Computed values

wurtzite AlN [P63mc], (Zr_Al + O_N) complex, charge 0, spin 1, about Cs symmetry, nucleus: Al with 3 N at 1.88 to 1.93 Å and 1 O at 1.97 Å, 2.76 Å from the atom with the most spin by hybrid DFT (HSE06) (remark: the ground state is unsure) -> aluminum-27 nuclear quadrupole coupling eQV_zz/h 12.5 MHz, EFG asymmetry parameter η 0.09, atomic spin population (Voronoi partitioning) 0.186 electrons, spin-up minus spin-down s occupation in the atom's PAW sphere 0.006 electrons, p-projected spin magnetization within the atom's PAW sphere 0.026 electrons, d-projected spin magnetization within the atom's PAW sphere 0.021 electrons